DFT results

| formula | case | method | remark | result |
|---|---|---|---|---|
| unmodified copper (100) | ordered monolayer of the phosphonic acid C8H19O3P (R-PO(OH)2 → RPO3H* + ½ H2, R = octyl), 3.94 × 10¹⁴ molecules/cm², 1 per cell | rev-vdW-DF2 | not checked against measurements | average reaction energy per adsorbate (uncoated surface and gas as reference, negative = favourable) -2.18 eV; SAM formation energy per area vs the unfunctionalized surface and gas-phase precursor (favorable when negative) -8.6 eV/nm²; work function of the unfunctionalized surface 4.86 eV |
| Si3N4/Al0.25Ga0.75N (polar faces) | N atom (bonded to 3 Si at 1.73 to 1.79 Å; 5.7 Å into the amorphous Si3N4 from the interface at the metal face (0001) of Al0.25Ga0.75N) in a stack | hybrid DFT (HSE06) | one small model of the interface | ground-state IAO charge of N -1.11 e |
| 2H-WS2 (P63/mmc) with V on 12.5% of the W sites (2.3×10²¹ cm⁻³) | bulk layered crystal, periodic array of neutral dopants, at the undoped r2SCAN+rVV10 lattice, no spin-orbit coupling | HSE06 on r2SCAN+rVV10 geometries | this method missed its lab check | hole optical effective mass along c from the rigid bands of the pristine host at equal carrier density 1.11 m₀; optical effective mass perpendicular to the c axis of the undoped host in the rigid-band approximation at the same hole concentration 0.677 m₀ |
| argutite (germanium dioxide) | carbon in an interstitial position | hybrid DFT (HSE06) | a further charge may be stable; a lower state may be missing; this method missed its lab check | maximum stable charge state, q_max 4 e; minimum stable charge q_min 0.00 e |
| V_O–H complex with a single H in low-density a-InGaZnO4 (density 5.53 g/cm³) | total charge 0, r(H–Zn) = 1.64 Å, r(H–In) = 2.01 Å, r(H···O) = 2.74 Å to the nearest O | DFT (r2SCAN) | a learned potential made the glass | H Bader charge -0.35 e |
| Si(100)-(2×1), with one H on each dimer atom | O atom (in C4H9O; bonded to C, and to Si of the surface) of reacted butanal (turned into C4H9O (with H from the slab, on Si)), coverage 0.85 per nm² | HSE06 ΔSCF on r2SCAN+rVV10 geometries | other products may be lower | O 1s binding energy (referenced to the vacuum level of the adsorbate-free surface, calibrated to one measured line) 536.11 eV |
| gas-phase reaction Ru(acac)2(CO)2 → Ru(acac)(CO)2 + acac | acac: acetylacetonate | r2SCAN+rVV10//PBE0-D3(BJ) | not checked against measurements | enthalpy of reaction at 298 K 321.7 kJ mol⁻¹ |
| Si-O scission by HF with H3PO4 (aqueous, SiO2 modeled as the cluster Si(OSiH3)3-OH) | explicit solvation by 3 extra waters, 1 molar etchant in preassociated form, associative channel | ωB97M-V/SMD//B3LYP-D4 | this method missed its lab check | gas-phase electronic energy term in the Gibbs free energy barrier ΔG‡ at 25 °C -41.9 kJ mol⁻¹; solvation part of ΔG_act (continuum model, T = 25 °C) 25.1 kJ mol⁻¹; zero-point correction to the Gibbs free energy barrier at 25 °C 9.5 kJ mol⁻¹; thermal contribution to the activation enthalpy (excluding zero-point energy) at 25 °C -3.0 kJ mol⁻¹; −TΔS‡ at 25 °C 64.8 kJ mol⁻¹ |
| gaseous Mo(O)H⁻ | quintet, anion of: hydridooxomolybdenum | PBE0-D3(BJ)//ωB97X-D3(BJ) | a ground state's spin is unsure | ΔE_elec(triplet − quintet) 0.27 eV |
| bare Mo(110) slab | bis(ethylbenzene)molybdenum adsorbed on a full inhibitor layer of butanal (bound by butanal → C4H7O* + ½ H2; 5.9 per nm²), less one molecule per cell,, lateral cell area 1.54 nm², under 10 Pa of gas | transition-state theory on r2SCAN+rVV10 | not checked against measurements; with estimated vibrations | log10 of the equilibrium fractional coverage of the molecular (non-dissociated) precursor state at 250 °C, ignoring its reactions -8.8 |
| random fcc Au0.917Pt0.083 solid solution | - | DFT (r2SCAN) | - | ⟨q_Bader(Au)⟩ 0.01 e; ⟨q_Bader(Pt)⟩ -0.11 e |
| the reaction 3 Al(N(CH3)2)3(g) + Sc(N(CH3)2)3(g) → Al3Sc(s) + 12 CH3NCH2(g) + 6 H2(g) | - | rev-vdW-DF2 | this method missed its lab check, putting depositions too far uphill | reaction energy (electronic) 15.67 eV; ΔrG at 200 °C, pi = 1 bar for every gas 3.79 eV; ΔrG at 300 °C, pi = 1 bar for every gas 1.74 eV; ΔrG at 400 °C, pi = 1 bar for every gas -0.32 eV |